DFT results

Crystal  Space group  System  Functional  Remark  Volume [Å³/atom]
Ir4Mn5  I4/mmm  under an applied pressure of 3 GPa  HSE12s  not the ground state; doubtful  15.1
Cu6Co3TiZr2  Fmmm  (001) biaxial strain, ε = +0.8%  r2SCAN meta-GGA  -  13.0
TaLaN2O  Fmmm  initial structure: C2/m  DFT-LDA  -  12.6
Bi3In3Se7S  R3m  -  r2SCAN meta-GGA  -  30.1